Simulation summary

Q: What does r2SCAN give for GaMnRh2 [No. 225]?
A: The calculated density is 10.04 g cm⁻³.

Q: What does r2SCAN give for In2LuNi [No. 63]?
A: The calculated density is 9.70 g cm⁻³, the cohesive energy E_c is 3.92 eV/atom and the total DOS at the Fermi energy is 0.37 per eV per atom.